Simulation summary

Bi3Sb5S6Se6, atomically thin sheet | HSE06 (remark: doubtful: it includes the strain energy of another functional's geometry) | mixing energy relative to isostructural Bi4S3Se3 and Sb4S3Se3 sheets -2.746 meV per atom